- LuGeTe3 (P-31m): rVV10 volume per atom 33.4 Å3/atom
- Al$_{2}$PtNb (P4/mmm), +1.5% [001] uniaxial strain: optB88-vdW volume per atom 16.0 Å3/atom
- CaZnOS (P63mc): SCAN+rVV10 volume per atom 17.1 Å3/atom
- AgSrTeCl (P4/nmm): PET-OMAD-S (machine-learned potential) volume per atom 25.6 Å3/atom
- PdNb$_{2}$ (I4/mcm): PBEsol volume per atom 17.0 Å3/atom
- CdHg$_{3}$S$_{4}$ (P$\bar{4}$3m): Stillinger-Weber (force field) volume per atom 25.1 Å3/atom
- In$_{2}$La$_{4}$CaSrN$_{2}$ (I4/mmm), +3.6% [110] uniaxial strain: r2SCAN volume per atom 27.4 Å3/atom
- AuBa$_{2}$ (P$\bar{3}$m1): HSE06 volume per atom 51.6 Å3/atom